Q: What does LAK on r2SCAN geometries give for an O atom (neighbours Ga at 1.81 Å (which has 4 O), Ga at 1.95 Å (5 O), In at 2.22 Å (6 O); 2.66 Å from the defect) at an O vacancy (charge 0; the missing O was bonded to 1 In and 3 Ga; nearest metals Ga at 1.6 Å, Ga at 1.7 Å, Ga at 2.3 Å, In at 2.7 Å and Ga at 3.2 Å) in non-crystalline In-Ga oxide of metal composition In:Ga = 1:2 (remark: such values missed their lab check; a learned potential made the glass; the sign means little, as η is near 1)?
A: The ¹⁷O quadrupole coupling constant (C_Q) is -3.95 MHz and the electric field gradient asymmetry parameter is 0.87.

Task: estimate the HSE result for the Bi$_{Ga}$ defect in β-gallium oxide (C2/m) (charge +1, spin 1/2, on the Ga site with 6 O at a mean 2.00 Å, about Cs symmetry, nucleus: O with 2 Ga at 1.86 to 1.97 Å and 1 Bi at 2.14 Å, 2.14 Å from the atom with the most spin, mean of 2 alike).
Answer: PAW-sphere p spin population of the atom 0.136 electrons

Q: What does r²SCAN give for an O atom (bonded to 1 In, 1 Ga and 1 Zn; 2.72 Å from the defect) at an O vacancy holding one H (charge -1; as H on metal; the missing O was bonded to 1 Ga and 2 Zn; nearest metals Zn at 1.6 Å, Ga at 1.7 Å, Zn at 2.1 Å, Zn at 3.2 Å and Ga at 3.3 Å) in a-In–Ga–Zn–O with cation ratio In:Ga:Zn = 1:1:2 (remark: such values missed their lab check; a learned potential made the glass; it may ionize in a larger cell; metals trap two of the electrons, and in HSE06 such forms are almost never as stable as charge +1)?
A: The ¹⁷O quadrupole coupling constant (C_Q) is 5.79 MHz and the electric field gradient asymmetry parameter is 0.74.

Task: estimate the transition-state theory with Eckart tunneling on PW6B95-D3(BJ)//ωB97X-D3(BJ) result for the reaction of NbH$_2$Cl$_3$ with H$_2$ to form NbH$_3$Cl$_2$ and HCl in the gas phase (remark: the same calculation in ωB97M-V missed its lab check on rates).
Answer: log10 k at 100 °C (high-pressure limit, k in cm³ molecule⁻¹ s⁻¹) -29.6, log10 k at 200 °C (high-pressure limit, k in cm³ molecule⁻¹ s⁻¹) -26.0, log10 k at 300 °C (high-pressure limit, k in cm³ molecule⁻¹ s⁻¹) -23.5 and log10 k at 400 °C (high-pressure limit, k in cm³ molecule⁻¹ s⁻¹) -21.8

Q: What does r2SCAN+rVV10//rev-vdW-DF2 give for HI adsorbed on Al-terminated Ni2Al3(10-11) (remark: the same calculation in rev-vdW-DF2 missed its lab check on binding energies; some starts fell apart, so it may be short-lived)?
A: The ΔG$_{ads}$ (harmonic approximation, 200 °C, 10 Pa) is 0.63 eV, the ΔG$_{ads}$ (harmonic approximation, 300 °C, 10 Pa) is 0.85 eV and the ΔG$_{ads}$ (harmonic approximation, 400 °C, 10 Pa) is 1.05 eV.

Q: What does DFT-LDA give for rocksalt-structured AlN with 8.33% of its cation sites taken by B and 8.33% by Y (cell and ions relaxed to zero stress, single Al$_{40}$B$_4$Y$_4$N$_{48}$ SQS cell) (remark: the same calculation in HSE06 missed its lab check)?
A: The calculated band gap (counting any defect levels) is 2.7 eV.

Q: What does harmonic transition-state theory on RPBE//rev-vdW-DF2 give for the dissociation of adsorbed CH$_3$OH into CH$_3$O* and H* on Rh(211) bearing 1.7 hexafluoroacetylacetonate per nm² (1.78 nm² cell, hfac: hexafluoroacetylacetonate) (remark: the layer has a lower arrangement that the search missed; the search may have missed a lower arrangement of the layer)?
A: The log10 of the rate constant of the forward reaction in s⁻¹ at 200 °C is 4.3, the log10 of the rate constant of the forward reaction in s⁻¹ at 300 °C is 5.8, the log10 of the rate constant of the forward reaction in s⁻¹ at 400 °C is 7.0 and the log10 of the site-normalized backward rate constant in s⁻¹ at unit coverages, 300 °C is 3.0.

Q: What does HSE give for a Si vacancy with added 2 H near the interface of SiO2 on Si(001) (model 2) (2.7 Å into the Si from interface 1) (remark: one site in one model; includes a wider rearrangement of the stack; not checked against measurements)?
A: The E(products) − E(reactants) for passivation by atom exchange with molecular H$_2$, with ε$_F$ at silicon midgap is -1.50 eV.

Task: estimate the rev-vdW-DF2 result for an ordered monolayer of the carboxylic acid C11H5F17O2 (R-COOH → RCOO* + ½ H2, R = 1H,1H,2H,2H-perfluorodecyl) on clean Au(111) (2.29 molecules/nm², 1 per cell) (remark: this kind of calculation missed its lab check; such tilts were far too large; without the herringbone reconstruction).
Answer: tail-group tilt (from surface normal) 58 °

Task: estimate the r²SCAN result for tetragonal Al$_3$Ru$_2$ (I4/mmm) (remark: not checked against measurements).
Answer: ballistic conductance per cross-sectional area of the bulk crystal for [100] transport at 300 K 0.488 ×10¹⁵ S/m²

Task: estimate the HSE06 on r2SCAN geometries result for an In atom (with a share of the trapped electrons; neighbours O at 2.13, 2.17 and 2.25 Å; nearest metal Zn at 2.65 Å; 4.25 Å from the defect) at interstitial H (charge -1; as a hydroxyl; nearest metals Zn at 2.4 Å, Zn at 2.5 Å, Zn at 2.5 Å, Zn at 2.6 Å and In at 3.0 Å) in amorphous In-Zn oxide (In:Zn = 2:1) (remark: such values missed their lab check, which had only other elements; a learned potential made the glass; it may ionize in a larger cell; metals trap two of the electrons, and in HSE06 such forms are almost never as stable as charge +1; the sign means little, as η is near 1).
Answer: ¹¹⁵In NQCC (C_Q) 289 MHz and electric field gradient asymmetry parameter 0.97

Task: estimate the r2SCAN on r2SCAN+rVV10 geometries result for a C atom (bonded to 2 H, C and Al) of intact adsorbed AlEt3 on adsorbate-free cubic-phase TaN(100) with structural distortion (adsorbate coverage of 0.65 per nm²) (remark: the thin slab distorts; the surface is metastable, as it has a lower form; the hole is probably overscreened in this small cell).
Answer: atoms-in-molecules (AIM) charge on C with the core vacancy present and its charge counted -1.29 e and gain in QTAIM electron population of the adsorbate due to the core hole (exaggerates the charge transfer) 0.33

Task: estimate the result of a collision-limit estimate on CCSD(T)//PBE0-D3(BJ) for the gas-phase reaction LaCp2I → LaCp2 + I (remark: not checked against measurements; a large T1 diagnostic).
Answer: log10 of the upper limit to the high-pressure-limit rate constant (s⁻¹) at 200 °C -27.7, log10 of the upper limit to the high-pressure-limit rate constant (s⁻¹) at 300 °C -19.9 and log10 of the upper limit to the high-pressure-limit rate constant (s⁻¹) at 400 °C -14.4

Task: estimate the HSE result for an O vacancy near the interface of amorphous Al2O3 on bixbyite In2O3(001) (7.2 Å into the bixbyite In2O3 from interface 2, at a site bonded to 4 In) (remark: one site in one model; one charge is only metastable; this method missed its lab check; includes rebonding).
Answer: vertical level above valence band of bixbyite In2O3 (charge +1 to 0) 3.19 eV, reorganisation energy released in charge state 0 after vertical charge transition from +1 0.40 eV, vertical level above valence band of bixbyite In2O3 (charge 0 to +1) 2.13 eV, reorganisation energy released in charge state +1 after vertical charge transition from 0 0.66 eV and total mass-weighted displacement, +1/0 7.3 amu^½ Å

Q: What does r2SCAN-D4/SMD//B3LYP-D4 with no outer waters give for the aqueous 1:1 reaction between [Ge(OH)$_6$]²⁻ and neutral C$_3$H$_6$O$_3$ yielding [Ge(C$_3$H$_4$O$_3$)(OH)$_4$]²⁻ with loss of 2 H$_2$O (ligand, in any protonation state: L-lactate) (remark: not checked against measurements, and ωB97M-V/SMD's mean absolute error on binding constants is 9.3 log units)?
A: The decimal logarithm of the equilibrium constant K at 25 °C is 14.3.

Q: What does r2SCAN+rVV10 give for the H interstitial near the amorphous SiO$_2$/monolayer MoS$_2$ interface (7.7 Å deep in the amorphous SiO$_2$ measured from interface #2, number of bonds: 1 to O for charge +1 e, 1 to Si for charge -1 e) (remark: one site in one model; the same calculation in HSE06 missed its lab check)?
A: The effective U for charge state 0 is -1.28 eV.

Task: estimate the r2SCAN+rVV10 result for an unsupported 8-cation-layer HfO$_2$ (101) slab cleaved from the monoclinic P21/c phase (41 Å² surface cell, 3 H$_2$O added to each of the top and bottom faces) (remark: not checked against measurements; rough).
Answer: triplet–singlet energy difference (positive when the singlet is lower) 5.1 eV

Task: estimate the PBEsol ΔSCF on r2SCAN+rVV10 geometries result for a C atom (bonded to 2 F, and to 2 Al of the surface) of intact adsorbed CF2 on clean Al(111) (adsorbate coverage of 0.91 per nm²) (remark: not checked against measurements; at best metastable, as a reacted form is lower).
Answer: XPS chemical shift of C 1s vs. C bonded to 2 F in CF$_2$(g) (adsorbate-free surface work function added) -7.74 eV

Task: estimate the G0W0@ωB97X-D3(BJ)//ωB97X-D3(BJ) result for gaseous NiCl2(tmeda) (name: dichloro(tetramethylethylenediamine)nickel) (remark: not checked against measurements).
Answer: binding energy of occupied level 7 counted down from the HOMO, degenerate levels counted once 10.2 eV, binding energy of occupied level 8 counted down from the HOMO, degenerate levels counted once 10.4 eV, binding energy of occupied level 9 counted down from the HOMO, degenerate levels counted once 10.4 eV, binding energy of occupied level 10 counted down from the HOMO, degenerate levels counted once 10.9 eV, binding energy of occupied level 11 counted down from the HOMO, degenerate levels counted once 10.9 eV and binding energy of occupied level 12 counted down from the HOMO, degenerate levels counted once 11.2 eV

Q: What does HSE give for Mg$_{Hf}$–V$_{O}$ in ordered Hf$_{0.5}$Zr$_{0.5}$O$_2$ (Pc) (polar orthorhombic phase, Hf and Zr in alternate (001) planes, charge +1, spin 1/2, on the O site with 2 Hf and 1 Zr at a mean 2.11 Å, about C1 symmetry, nucleus: O with 2 Zr at 2.15 to 2.26 Å and 1 Mg at 2.21 Å, with the most spin) (remark: this charge is never the stable one)?
A: The a$_{iso}$(¹⁷O) is -46.3 MHz, the ¹⁷O anisotropic hfi parameter (A∥ − a)/2 is -124 MHz, the ¹⁷O C$_Q$ is -14.2 MHz, the asymmetry parameter η is 0.08, the integrated spin magnetization in the atom's Voronoi volume is 0.833 electrons and the s contribution to the site's PAW-sphere spin magnetisation is 0.012 electrons.

Task: estimate the LAK on r2SCAN geometries result for a Ga atom (bonded to 4 O; 2.97 Å from the defect) at interstitial H (charge +1; as a hydroxyl; nearest metals Zn at 2.3 Å, Zn at 2.5 Å, Ga at 2.7 Å, Ga at 3.0 Å and In at 3.0 Å) in amorphous InGaZnO4 (cooled at 270 K/ps) (remark: such values missed their lab check; a learned potential made the glass).
Answer: ⁷¹Ga C_Q 14.3 MHz

Task: estimate the r²SCAN result for an In atom (bonded to 5 O and 1 H; to 6 O without the defect; 1.98 Å from the defect) at an O vacancy holding one H (charge -1; as H on metal; the missing O was bonded to 2 In, 1 Ga and 1 Zn; nearest metals Zn at 1.9 Å, In at 2.3 Å, In at 2.3 Å, Ga at 2.5 Å and In at 3.4 Å) in a-In–Ga–Zn–O with cation ratio In:Ga:Zn = 1:2:1 (remark: such values missed their lab check, which had only other elements; a learned potential made the glass; it may ionize in a larger cell; metals trap two of the electrons, and in HSE06 such forms are almost never as stable as charge +1).
Answer: ¹¹⁵In NQCC (C_Q) 214 MHz and electric field gradient asymmetry parameter 0.37

Task: estimate the RPBE//rev-vdW-DF2 result for the AlCl3I* → AlCl2I* + Cl* step on a θ-CuAl2(101) slab with mixed Al/Cu termination (remark: this method puts whole depositions too far uphill).
Answer: ΔE$_{rxn}$ (species adsorbed separately) -0.72 eV

Q: What does r²SCAN give for an ordered alloy with Be substituting for 1 of 8 In atoms in indium phosphide (F-43m) (neutral In$_7$BeP$_8$ supercell, space group F-43m, (111)[11-2] shear, all other stress components relaxed)?
A: The E$_{strain}$ at shear strain γ = 21% is 67.3 meV atom⁻¹, the E$_{strain}$ at shear strain γ = 24.5% is 88.8 meV atom⁻¹, the E$_{strain}$ at shear strain γ = 28% is 112.2 meV atom⁻¹, the E$_{strain}$ at shear strain γ = 31.5% is 137.1 meV atom⁻¹, the E$_{strain}$ at shear strain γ = 35% is 163.0 meV atom⁻¹ and the E$_{strain}$ at shear strain γ = 38.5% is 189.8 meV atom⁻¹.

Q: What does DFT-LDA give for HfO$_2$ (Pca2₁) doped with Ti at 6.25% of the cation sublattice (biaxially strained (+1%) (001) film, single Hf$_{30}$Ti$_2$O$_{64}$ SQS, coherent polarization reversal through the tetragonal structure) (remark: not checked against measurements; the tetragonal structure is no minimum here, so the path may pass by others)?
A: The relative energy of the reversed state (initial state = 0, dopants not redistributed) is 1.9 meV per formula unit and the spontaneous polarization P$_s$ (half the switched charge along c) is 54.1 μC cm⁻².

Q: What does r2SCAN+rVV10 give for the reaction NH3(g) → N(surface) + 3/2 H2(g) on Ag(111) surface carrying 6.9 adsorbed nitrogen atoms per nm², with no termination before adsorption (surface area of 0.86 nm² per cell) (remark: this method missed its lab check; a rebuilt layer, which a real surface needn't reach)?
A: The mean energy of reaction for building up this coverage from zero is 3.43 eV.

Q: What does r2SCAN on PBEsol geometries give for structurally amorphous Ta$_{36}$Al$_{24}$C$_{40}$ (quenched from the melt) (remark: some light atoms bonded to each other; a learned potential made the glass)?
A: The density of states at the Fermi level is 0.31 states/(eV atom).

Task: estimate the LAK on r2SCAN geometries result for a Zn atom (bonded to 3 O; to 4 O without the defect; 1.90 Å from the defect) at an O vacancy with one H 2.2 Å away (charge -1; as H on metal; the missing O was bonded to 4 Zn; the metals nearest to the vacant site are Zn at 1.6 Å, Zn at 1.6 Å, Zn at 1.9 Å, Zn at 2.3 Å and Zn at 3.4 Å) in non-crystalline In-Zn oxide of metal composition In:Zn = 1:5 (remark: such values missed their lab check; a learned potential made the glass; it may ionize in a larger cell; metals trap two of the electrons, and in HSE06 such forms are almost never as stable as charge +1; the sign means little, as η is near 1).
Answer: ⁶⁷Zn NMR quadrupolar coupling parameter C_Q 21.5 MHz

Task: estimate the rev-vdW-DF2 result for Ir(CH$_2$CHCH$_2$)(CO)$_3$* → Ir(CH$_2$CCH$_2$)(CO)$_3$* + H* on Ir(211) precovered with 7.7 NH/nm² (in-plane cell area 1.82 nm²) (remark: this method missed its lab check on clean surfaces' barriers; the barrier may be far too high, as the path may not begin at the reactant's lowest pose).
Answer: transition-state energy relative to the gas-phase reactant -2.49 eV and change in apparent activation energy relative to the clean surface, both measured from the gas phase 1.45 eV

Task: estimate the r2SCAN+rVV10 result for a 3-atom manganese nucleus on the clean ZrN(100) surface (lowest-energy geometry found, no chemical reaction with the support) (remark: this method missed its lab check; its magnetic state differs between methods).
Answer: energy per atom to break the cluster up completely into isolated adatoms on the surface 0.37 eV, energy to remove one atom from the cluster as an isolated adatom 0.54 eV and per-atom atomisation energy of the adsorbed cluster into gas-phase atoms, leaving the clean slab 2.49 eV

Task: estimate the LDA on r2SCAN+rVV10 geometries result for an unsupported 6-cation-layer HfO$_2$ (001) slab cleaved from the monoclinic P21/c phase (2×1 supercell, non-passivated, 1 La_Hf and 1 F_O in each 53 Å² cell, dopants placed in the second cation layer) (remark: the same calculation in r2SCAN+rVV10 missed its lab check; includes a lasting rearrangement of the host).
Answer: relative energy of La at this site vs. the film center (negative if more stable here) -0.533 eV per La

Task: estimate the r2SCAN + Landauer transport result for Mn at the symmetric (11-24)[1-100] tilt GB in Ru (hcp) (sitting substitutionally on Ru positions, solute excess counted as 1.55 solute atoms per nm²) (remark: this method missed its lab check on pure metals' clean boundaries; what a magnetic solute adds depends strongly on the functional; may not be converged).
Answer: spin-up areal resistance 1.39 fΩ m² and AR_↓ 1.43 fΩ m²